copper aluminum disulfide (110) on top of cubic zirconia(110) | r2SCAN+rVV10 | work of separation W_sep 1.78 J/m^2 | closest atomic contact across the interface 1.81 Å | interfacial dipole 3.16 eV
P63/mmc Co(0001) on I4/mcm CuAl2(110) | r2SCAN+rVV10 | work of separation W_sep 3.66 J/m^2 | closest atomic contact across the interface 2.43 Å | interfacial contact potential 0.686 eV
magnesium fluoride (100) on top of cubic gallium nitride (100), lattice match 2 | r2SCAN+rVV10 | work of separation W_sep 1.94 J/m^2 | closest atomic contact across the interface 1.93 Å | interfacial dipole -1.45 eV
diyttrium carbide (0001) on top of β-MoTe2(001) | r2SCAN+rVV10 | work of separation W_sep 2.29 J/m^2 | closest atomic contact across the interface 3.00 Å | interfacial contact potential -0.713 eV
NbIr3(110) on top of zinc telluride (110), lattice match 2 | r2SCAN+rVV10 (remark: this method failed a lab check: work of separation) | work of separation W_sep 2.38 J/m^2
P63/mmc GaS(0001) on R3m MoS2(0001) | r2SCAN+rVV10 | work of separation W_sep 0.253 J/m^2 | closest atomic contact across the interface 3.47 Å | interfacial dipole -0.0698 eV
barium sulfide (100) on top of potassium chloride (100) | r2SCAN+rVV10 | work of separation W_sep 0.595 J/m^2 | closest atomic contact across the interface 3.18 Å | interfacial dipole 0.113 eV
lithium sulfide (111) on top of Ca4P2O(101) | r2SCAN+rVV10 | work of separation W_sep 0.661 J/m^2 | closest atomic contact across the interface 2.43 Å | interfacial dipole -0.386 eV
hafnium disilicide (021) on top of magnesium oxide (100) | r2SCAN+rVV10 (remark: this method failed a lab check: work of separation) | work of separation W_sep 0.660 J/m^2
cubic germanium telluride (110) on top of cubic lanthanum aluminate (110) | r2SCAN+rVV10 | work of separation W_sep 0.586 J/m^2 | closest atomic contact across the interface 1.93 Å | interfacial dipole 0.834 eV
barium hydride iodide (001) on top of cubic gallium nitride (110) | r2SCAN+rVV10 | work of separation W_sep 0.542 J/m^2 | closest atomic contact across the interface 2.82 Å | interfacial dipole -0.531 eV
diyttrium carbide (0001) on top of pentatitanium trisilicide (0001) | r2SCAN+rVV10 | work of separation W_sep 2.54 J/m^2 | closest atomic contact across the interface 2.91 Å | interfacial contact potential -0.543 eV